Computed values

We ran HSE06 on NiAs-type MgTe (under uniaxial strain of -0.5% in the [1-100] direction) and found that its calculated direct gap Eg,dir is 2.784 eV, its hole effective mass mh* harmonically averaged over directions is 0.314 m_0, its strain-induced change in total energy is -0.088 meV per atom and its applied uniaxial stress (σ > 0 for tension) is -0.336 GPa. Measurements on unstrained MgTe (zincblende, F-43m) find a band gap of 3.4 eV (direct, low temperature).
When MgCdSe2 (space group P3m1, #156) is calculated with PBEsol, the formation enthalpy is -0.9 eV/atom.
When C14H14I2N2OZn (space group P-1) is calculated with r²SCAN+D3(BJ)-ATM, the atomic volume is 12 Å³/atom.
When SnCs2Cl2At2 (space group I4/mmm, #139) (1 GPa) is calculated with HSE12, the electron band mass is 0.27 m_0.
When Ni2RhIrMo4 (space group P4/mmm, #123) is calculated with HSEsol, the C33 is 477.9 GPa, the C44 is 171.8 GPa, the Poisson's ratio (Voigt–Reuss–Hill average) is 0.308, the polycrystalline longitudinal sound velocity is 6.335 km s⁻¹, the polycrystalline transverse sound velocity is 3.339 km s⁻¹ and the ΘD (elastic) is 468.8 K.
We ran r2SCAN on CrGaAl2 (space group I4/mmm) and found that its average DOS within approximately ±0.4 eV of the Fermi level is 0.280 states/eV per atom and its maximum local spin moment is 2.630 Bohr magnetons.
We ran OFR2 on NiCo2MoSi5 (space group Cm, #8) (under uniaxial strain of -0.5% in the [001] direction) and found that its average DOS within approximately ±0.2 eV of the Fermi level is 0.107 states/eV per atom.
We ran MACE-MPA-0 (machine-learned potential) on Ni7PtCoFe3 (space group Pmmm, #47) (+0.5% (001) biaxial strain) and found that its atomic volume is 12 Å³/atom.
We ran HSE06+D3 on Al4TeSeS2 (space group P1, #1) and found that its mass density is 3.073 g/cc, its avg. NN distance rNN is 2.379 Å, its lattice parameter a is 7.435 Å, its length of lattice vector b is 7.441 Å, its cell parameter along the c axis is 8.911 Å and its ⟨dNN⟩ (Al site, 4-fold coordination) is 2.465 Å.
When Ag2CaBaAs2 (space group P-3m1, #164) (under uniaxial strain of -0.75% in the [11-20] direction) is calculated with PBEsol, the atomic volume is 24 Å³/atom.
When NiCo3Mn4 (space group Amm2, #38) is calculated with r2SCAN (remark: doubtful: a missing or small moment may come from starting with too little spin, or none; without LO-TO splitting), the maximum zone-center phonon frequency (no LO-TO splitting) is 345 1/cm.
We ran HSE06 on Ni2FeTaO6 (space group R3) and found that its maximum local spin moment is 4.110 Bohr magnetons.